Calculated properties

Crystal, Space group, Case, Functional, Result, measured
LaFeSi, P4/nmm, -, DFT (PBEsol), cell parameter a 4.046 Å; c-axis lattice parameter 7.024 Å; mass density 6.437 g/cc; average nearest-neighbor distance ⟨dNN⟩ 2.530 Å; minimum distance between any two atoms 2.303 Å, "a = 4.052, c = 7.179 Å (Cu2Sb type)"
YSc₂InN₄, I4̄m2, "Si substitutional on In (SiIn), 1 in 4", DFT (PBE), cell parameter a 4.659 Å; c-axis lattice parameter 9.364 Å; avg. dopant–NN distance (6 neighbors) 2.217 Å; relative change in volume per atom -0.582 %, -
BN, F-43m, -, DFT (PBEsol), cell parameter a 3.607 Å; mass density 3.512 g/cc; average nearest-neighbor distance ⟨dNN⟩ 1.562 Å; minimum distance between any two atoms 1.562 Å, "a = 3.615 Å (cubic (fcc)), density 3.49 g/cm³ (zincblende, ceramic, sintered compact)"
Ti₃CrN₄, Pm3̄m, "Bi substitutional on Cr (BiCr), 1 in 4", DFT (PBEsol), cell parameter a 4.249 Å; avg. dopant–NN distance (6 neighbors) 2.267 Å; relative change in volume per atom 5.319 %, -